Simulation summary

ordered In0.25Sc0.75N (space group P-6m2) by PBEsol (remark: without LO-TO splitting) -> highest optical phonon frequency at Γ 595 cm⁻¹
B5P6Sc (space group Amm2) by r²SCAN+rVV10 (remark: doubtful: it relaxed to a cell whose proportions differ from the given one's by over 8%) -> E_form 0.12 eV atom⁻¹
AlGaInSb3 (space group P3m1) by PET-OMat-S (machine-learned potential) -> V/N 32.2 A^3/atom
Al8Mn4Ta (space group I4/mmm) by BLYP -> density of states within about 0.4 eV of the Fermi energy 0.798 states/eV per atom
Al6GdHo (space group P63/mmc) by PBE+U -> E_form -0.41 eV atom⁻¹
Ga2AlAs3 (space group P3m1) by PBE -> theoretical density 4.574 g/cm³, average nearest-neighbour interatomic distance 2.484 Å, a-axis length 4.062 Å, lattice constant c 9.940 Å, average nearest-neighbor distance at the 4-coordinate Ga site 2.489 Å
FeO6OsSr2 (space group Fm-3m), -1.5% biaxial strain parallel to (111) by PBE (remark: doubtful) -> net magnetic moment μ 0.45 μB per atom
ordered In0.5Al0.5P0.5As0.5 (space group Pmm2) by BLYP -> V/N 26.4 A^3/atom
BiIn2LaO6 (space group P-3m1), -2.4% biaxial strain parallel to (0001) by r²SCAN+D3(BJ) -> computed bandgap 1.65 eV
Pd2CoPtGe4 (space group Pm) by MACE-MPA-0 (machine-learned potential) -> arithmetic mean of the Voigt and Reuss shear moduli 49.86 GPa, Young's modulus (Voigt–Reuss–Hill average) 133.1 GPa, Poisson's ratio (Hill) 0.335, longitudinal acoustic velocity (polycrystalline average) 4.475 km/s, vt (polycrystal) 2.229 km/s, θD from elastic constants 297.6 K
PdCoSi4 (space group R-3m), at 1.5 GPa by PBEsol -> density of states within about 0.2 eV of the Fermi energy 0.174 states/eV per atom
ordered Hg0.5Cd0.5S0.5Se0.5 (space group Pmm2) by PBE (remark: doubtful) -> arithmetic mean of the Voigt and Reuss shear moduli 14.25 GPa, Young's modulus (Voigt–Reuss–Hill average) 38.85 GPa, Poisson's ratio (Hill) 0.364, longitudinal acoustic velocity (polycrystalline average) 3.275 km/s, vt (polycrystal) 1.516 km/s, θD from elastic constants 166.6 K
ordered Sc0.5In0.5N (space group R-3m) by PBEsol -> E_form -0.91 eV atom⁻¹
Ge2InS5Sb, ultrathin sheet by r2SCAN -> a-axis length 3.845 Å, average nearest-neighbour interatomic distance 2.646 Å, geometric thickness (center to center of the outermost atoms) 12.44 Å
chalcopyrite CdGeAs2 (space group I-42d) by PBEsol -> V/N 25.0 A^3/atom
CuI6K2Y (space group Fm-3m) by HSE06 -> computed bandgap 3.28 eV